Q: What does DFT (PBEsol) give for a (100)-oriented zirconia surface in Pca21 (film thickness 10.5 Å) (remark: doubtful: the cells may differ in a second way, such as a distortion that only some of them made, so their differences needn't come from the stated change)?
A: The surface energy γ is 1.41 J/m².
As measured, ZrO2 (amorphous) has a mean surface energy of 0.5 J/m² (surface in air, drop solution calorimetry).

Task: estimate the revPBE result for a (10-10)-oriented TaW2 surface in P-3m1 (film thickness 7.9 Å) (remark: doubtful: it includes the strain energy of another functional's geometry).
Answer: surface energy γ 3.34 J/m²

Task: estimate the DFT-LDA result for a (11-20)-oriented delafossite PdCoO2 surface in R-3m (film thickness 8.4 Å).
Answer: surface energy γ 2.03 J/m²

Q: What does DFT-LDA give for a (11-20)-oriented Na6SiTe surface in P-6m2 (film thickness 10.6 Å) (remark: doubtful: it includes the strain energy of another functional's geometry)?
A: The surface energy γ is 0.32 J/m².

Q: What does r2SCAN meta-GGA give for a (100)-oriented ordered Hf0.5Ti0.5O2 surface in Pmma (film thickness 7.8 Å)?
A: The surface energy γ is 0.96 J/m².

Q: What does PET-OMat-S (machine-learned potential) give for the (010) surface of B33 ZrNi in Cmcm (10.0 Å film)?
A: The surface energy γ is 1.29 J/m².

Task: estimate the DFT (PBE) result for the (100) surface of ScIn3Te4 in I-42m (8.3 Å film) (remark: doubtful: it includes the strain energy of another functional's geometry).
Answer: surface energy γ 0.06 J/m²

Q: What does PET-OMat-S (machine-learned potential) give for the (010) surface of TiWAl4 in Amm2 (3.9 Å film)?
A: The surface energy γ is 1.70 J/m².

Task: estimate the r2SCAN meta-GGA result for the (100) surface of Cu2TlTe2 in I4/mmm (5.9 Å film).
Answer: surface energy γ 0.31 J/m²

Q: What does PW91 give for the (0001) surface of α-Ga2O3 in R-3c (6.8 Å film) (remark: doubtful: it includes the strain energy of another functional's geometry)?
A: The surface energy γ is 1.11 J/m².

Task: estimate the WC result for a (110)-oriented B2 IrAl surface in Pm-3m (film thickness 10.5 Å) (remark: doubtful: it includes the strain energy of another functional's geometry).
Answer: surface energy γ 2.02 J/m²

Task: estimate the DFT (PBE) result for a (10-10)-oriented Mg6S3Te2Se surface in P31m (film thickness 6.4 Å).
Answer: surface energy γ 0.36 J/m²

Task: estimate the PET-MAD-S 1.6+D3(BJ) (machine-learned potential) result for the (11-20) surface of Ga4AlP5 in R3m (5.8 Å film).
Answer: surface energy γ 1.12 J/m²

Q: What does DFT (PBE) give for a (110)-oriented TiNbRu2 surface in P4/mmm (film thickness 6.5 Å) (remark: doubtful: it includes the strain energy of another functional's geometry)?
A: The surface energy γ is 2.35 J/m².

Task: estimate the DFT (PBEsol) result for a (110)-oriented HfGeTe4 surface in Cmc21 (film thickness 11.5 Å).
Answer: surface energy γ 0.63 J/m²

Q: What does PET-OMat-S (machine-learned potential) give for a (11-20)-oriented LaY surface in R3m (film thickness 3.7 Å)?
A: The surface energy γ is 0.95 J/m².

Q: What does EAM (force field) give for a (100)-oriented ordered Ti0.5Zr0.5 surface in Pmmn (film thickness 6.1 Å)?
A: The surface energy γ is 1.56 J/m².

Q: What does SevenNet-0 (machine-learned potential) give for a (10-10)-oriented VCrSe2 surface in P-3m1 (film thickness 12.6 Å) (remark: not the ground state)?
A: The surface energy γ is 0.28 J/m².

Task: estimate the DFT (PBE) result for a (010)-oriented ordered Zr1.5Ti0.5N surface in Amm2 (film thickness 15.4 Å).
Answer: surface energy γ 2.14 J/m²

Q: What does r2SCAN meta-GGA give for the (100) surface of Hg5Se4Te in I-4m2 (6.6 Å film)?
A: The surface energy γ is 0.20 J/m².

Q: What does DFT-LDA give for a (110)-oriented HfSnS4 surface in Imma (film thickness 10.4 Å) (remark: doubtful: it includes the strain energy of another functional's geometry)?
A: The surface energy γ is 0.55 J/m².

Q: What does EAM (force field) give for the (100) surface of Cu3Al4 in C2/m (4.4 Å film)?
A: The surface energy γ is 1.18 J/m².

Task: estimate the DFT (PBEsol) result for a (010)-oriented FeNiB2 surface in Pmc21 (film thickness 11.7 Å) (remark: doubtful).
Answer: surface energy γ 3.16 J/m²

Task: estimate the DFT (PBE) result for a (110)-oriented face-centered cubic cobalt surface (film thickness 5.0 Å).
Answer: surface energy γ 2.45 J/m²
When Co (Fm-3m) is measured, the mean surface energy is 1.95 J/m² (solid-vapour, near melting point).